Computed values

r²SCAN with half a core hole predicts that an O atom (neighbours Ga at 1.87 Å (which has 4 O), Zn at 1.95 Å (4 O), Zn at 2.01 Å (5 O), Zn at 2.43 Å (5 O)) in InGaZnO4 (amorphous, quench rate = 270 K/ps) (defect-free quenched configuration #6, spectral broadening 1 eV, measured ZnO peak used as the energy calibration standard) (remark: not checked against measurements; a learned potential made the glass) has a peak cross-section of the O K-edge absorption (the only peak) of 1.49 Mb.